rev-vdW-DF2 predicts that H scission step SiH$_3$OC(CH$_3$)(CHC(CH$_3$)(O))* → SiH$_2$OC(CH$_3$)(CHC(CH$_3$)(O))* + H* on the (0001) facet of Co (remark: this method missed its lab check; the path may rise further; it probably has a faster way to split; only an estimate, as no saddle converged; further bonds break past the saddle) has an energy of the transition state relative to the gas-phase reactant of -0.64 eV.
rev-vdW-DF2 predicts that *MoO$_2$Br$_2$ → *MoOBr$_2$ + *O on Mo(110) predosed with oxygen to 6.2 atoms nm⁻² (supercell area of 1.12 nm²) (remark: this method missed its lab check on clean surfaces' barriers; the layer rearranges into a higher form than its reference, and a lower one may exist) has an energy of the transition state relative to the gas-phase reactant of -3.68 eV and an energy of the transition state less that on the clean surface, both relative to the gas of 1.40 eV.
r2SCAN+rVV10//rev-vdW-DF2 gives the surface reaction CpAl(N(CH$_3$)$_2$)2(ads) → Al(N(CH$_3$)$_2$)2(ads) + Cp(ads) on Al/Co-terminated CoAl(110) (remark: the same calculation in rev-vdW-DF2 missed its lab check; the energy of spin polarization is rev-vdW-DF2's; the slab's lower magnetic state isn't used) an energy of the transition state relative to the gas-phase reactant of -3.42 eV.
r2SCAN+rVV10//rev-vdW-DF2 gives the reaction Ru(acac)3* → Ru(CH3C(O)CHC(CH2)O)(acac)2* + H* on Ru(0001) precovered with 5.7 NH per nm² (1.59 nm² cell, acac: acetylacetonate) (remark: the same calculation in rev-vdW-DF2 missed its lab check on clean surfaces' barriers) an energy of the transition state relative to the gas-phase reactant of -2.56 eV and an energy of the transition state less that on the clean surface, both relative to the gas of 1.19 eV.
RPBE//rev-vdW-DF2 gives the SiCl$_3$CH$_3$* fragmentation step giving CH$_3$* + SiCl$_3$* on an Ni(111) slab (remark: the path may rise further; only an estimate, as no saddle converged; further bonds break past the saddle) an energy of the transition state relative to the gas-phase reactant of 1.15 eV.
optB88-vdW//rev-vdW-DF2 gives the reaction Rh(cod)(Cp)* → Rh(cyclo[CH2CH2CHCHCH2CHCHCH])(Cp)* + H* on Rh(111) precovered with 5.1 H per nm² (1.57 nm² cell, cod: 1,5-cyclooctadiene) (remark: the same calculation in rev-vdW-DF2 missed its lab check on clean surfaces' barriers; any barrier to entering the layer is left out) an energy of the transition state relative to the gas-phase reactant of -0.69 eV.
RPBE//rev-vdW-DF2 predicts that the reaction Si2H6* → SiH3SiH2* + H* on Si-terminated PtSi(011) (axes b < a < c) has an energy of the transition state relative to the gas-phase reactant of 0.49 eV.
RPBE//rev-vdW-DF2 predicts that dissociation of adsorbed SiFI₃ into SiFI₂* and I* on Si-terminated t-MoSi₂(112) (tetragonal) has an energy of the transition state relative to the gas-phase reactant of -0.62 eV.
RPBE//rev-vdW-DF2 gives WO$_2$* → WO* + O* on the Si-terminated tetragonal WSi$_2$(112) surface an energy of the transition state relative to the gas-phase reactant of -3.53 eV.
rev-vdW-DF2 gives breakdown of Si$_3$H$_8$ already adsorbed on Co/Si-terminated CoSi(100) into SiH$_3$SiH$_2$* and SiH$_3$* (remark: this method missed its lab check; it probably has a faster way to split) an energy of the transition state relative to the gas-phase reactant of -3.07 eV.
optB88-vdW//rev-vdW-DF2 predicts that the reaction AlCpI2* → AlCpI* + I* on Al-terminated θ-CuAl2(001) (remark: the same calculation in rev-vdW-DF2 missed its lab check; the top lies below the separated reactants or products) has an energy of the transition state relative to the gas-phase reactant of -2.08 eV.
RPBE//rev-vdW-DF2 predicts that the reaction Co(acac)2* → Co(CH3C(O)CHC(CH2)O)(acac)* + H* on Si-terminated CoSi2(111) (acac: acetylacetonate) has an energy of the transition state relative to the gas-phase reactant of 1.04 eV.